Computed values

rutile TiO2 (P42/mnm), Co on Ti's site, net spin 4 μB at charge -1 and 3 μB at charge -2 | DD-r2SCAN (remark: the spin is unsure; depends on the cell's size; such barriers missed their lab check, and real ones can be far lower) | classical capture barrier from the configuration-coordinate curves (electron capture at charge -1): 0.65 eV | Marcus capture barrier (electron capture at charge -1): 0.54 eV
ordered Hf0.5Zr0.5O2 (Pc, #7), Sc-vacancy pair (ScHf–VO), O site, CN = 2 Hf + 1 Zr, ⟨d⟩ = 2.11 Å, M = 0 μB (q = +1) and 1 μB (q = 0) | DFT-r2SCAN (remark: from an extrapolated curve; such barriers missed their lab check, and real ones can be far lower) | classical capture barrier from the configuration-coordinate curves (electron capture at charge +1): 0.02 eV
Ga1 N1, Mg-vacancy pair (MgGa–VGa), net spin moment: 2 μB for charge -2, 1 μB for charge -3 | DFT-r2SCAN (remark: the pair isn't bound at some charges; from an extrapolated curve; such barriers missed their lab check, and real ones can be far lower) | classical capture barrier from the configuration-coordinate curves (electron capture at charge -2): 0.02 eV | classical capture barrier from the configuration-coordinate curves (hole capture at charge -3): 2.03 eV
Ga1 P1, Ga on the P site (GaP), net spin moment: 1 μB for charge -1, 0 μB for charge -2 | DFT-r2SCAN (remark: such barriers missed their lab check, and real ones can be far lower) | classical capture barrier from the configuration-coordinate curves (electron capture at charge -1): 0.37 eV | Marcus capture barrier (electron capture at charge -1): 0.47 eV | Marcus capture barrier (hole capture at charge -2): 0.57 eV
Ge, As-Bi pair (AsGe–BiGe), net spin moment: 0 μB for charge +2, 1 μB for charge +1 | DD-r2SCAN (remark: one charge is never the lowest (negative U); the pair isn't bound at some charges; such barriers missed their lab check, and real ones can be far lower) | classical capture barrier from the configuration-coordinate curves (hole capture at charge +1): 0.04 eV
InGaZnO4 (P2/m), Li on Zn's site next to N on O's site, with its cations ordered, on the O site with 2 Ga + 2 Zn neighbours at a mean 1.99 Å, net spin 1 μB at charge +3 and 2 μB at charge +2, in a metastable form at charge +2 | DD-r2SCAN (remark: one charge is never the lowest (negative U); from an extrapolated curve; such barriers missed their lab check, and real ones can be far lower) | classical capture barrier from the configuration-coordinate curves (electron capture at charge +3): 0.02 eV | Marcus capture barrier (electron capture at charge +3): 0.03 eV | Marcus capture barrier (hole capture at charge +2): 0.41 eV
Hf1 O2 (Pca21, #29), substitutional Mg impurity at the Hf site (MgHf), net spin moment: 0 μB for charge 0, 1 μB for charge -1 | DFT-HSE06 (remark: one charge is never the lowest (negative U); the carrier changes its orbital on the way; one vibration describes it poorly; from an extrapolated curve; such barriers missed their lab check, and real ones can be far lower) | classical capture barrier from the configuration-coordinate curves (electron capture at charge 0): 0.00 eV | Marcus capture barrier (electron capture at charge 0): 0.04 eV | Marcus capture barrier (hole capture at charge -1): 0.26 eV
antiferrodistortive SrTiO3, substitutional Os impurity at the Ti site (OsTi), net spin moment: 1 μB for charge -1, 0 μB for charge -2 | DFT-r2SCAN (remark: depends on the cell's size; may include a distortion of the host itself; from an extrapolated curve; such barriers missed their lab check, and real ones can be far lower) | classical capture barrier from the configuration-coordinate curves (hole capture at charge -2): 1.98 eV
cubic Y2O3, substitutional Sb impurity at the Y site (SbY), at the Y site with 6 O neighbors (average distance 2.28 Å), spin moment 0 μB in the 0 charge state and 1 μB in the -1 charge state, with the -1 charge state in a metastable structure | DFT-r2SCAN (remark: one charge is never the lowest (negative U); the host also self-traps holes; such barriers missed their lab check, and real ones can be far lower) | classical capture barrier from the configuration-coordinate curves (hole capture at charge -1): 1.73 eV
molybdenite (MoS2) (P63/mmc, #194), substitutional C impurity at the S site (CS), net spin moment: 0 μB for charge 0, 1 μB for charge -1 | HISS (remark: from an extrapolated curve; such barriers missed their lab check, and real ones can be far lower) | classical capture barrier from the configuration-coordinate curves (electron capture at charge 0): 0.01 eV
monoclinic ZrO2 (P21/c), Ni on Zr's site, net spin 1 μB at charge -1 and 2 μB at charge -2 | DD-r2SCAN (remark: the host also self-traps holes; from an extrapolated curve; such barriers missed their lab check, and real ones can be far lower) | classical capture barrier from the configuration-coordinate curves (hole capture at charge -2): 0.11 eV
hexagonal La2O3, O self-interstitial (O_i), net spin moment: 0 μB for charge 0, 1 μB for charge -1, metastable defect configuration for charge 0 | DFT-HSE06 (remark: a lower electronic state was found; one charge is never the lowest (negative U); one vibration describes it poorly; the host also self-traps holes; such barriers missed their lab check, and real ones can be far lower) | classical capture barrier from the configuration-coordinate curves (hole capture at charge -1): 0.14 eV
rutile SnO2 (P42/mnm, #136), vacant Sn site (VSn), net spin moment: 2 μB for charge -2, 1 μB for charge -3 | DFT-r2SCAN (remark: one charge is never the lowest (negative U); the carrier moves to other atoms on the way, and a lower barrier may exist; such barriers missed their lab check, and real ones can be far lower) | classical capture barrier from the configuration-coordinate curves (hole capture at charge -3): 0.60 eV | Marcus capture barrier (hole capture at charge -3): 0.20 eV
Si, Te-C pair (Te_Si–C_i), net spin moment: 1 μB for charge +1, 0 μB for charge 0 | DD-r2SCAN (remark: from an extrapolated curve; such barriers missed their lab check, and real ones can be far lower) | classical capture barrier from the configuration-coordinate curves (electron capture at charge +1): 1.43 eV | classical capture barrier from the configuration-coordinate curves (hole capture at charge 0): 0.70 eV
rhombohedral LaAlO3 (R-3c), N on O's site, net spin 0 μB at charge +3 and 1 μB at charge +2, in a metastable form at charge +3 | DD-r2SCAN (remark: a lower electronic state was found; one charge is never the lowest (negative U); one vibration describes it poorly; from an extrapolated curve; such barriers missed their lab check, and real ones can be far lower) | classical capture barrier from the configuration-coordinate curves (electron capture at charge +3): 0.00 eV
rutile GeO2 (P42/mnm, #136), vacant O site (VO), net spin moment: 1 μB for charge +1, 0 μB for charge 0 | DFT-r2SCAN (remark: one charge is never the lowest (negative U); such barriers missed their lab check, and real ones can be far lower) | classical capture barrier from the configuration-coordinate curves (electron capture at charge +1): 0.00 eV | Marcus capture barrier (electron capture at charge +1): 0.01 eV | Marcus capture barrier (hole capture at charge 0): 0.04 eV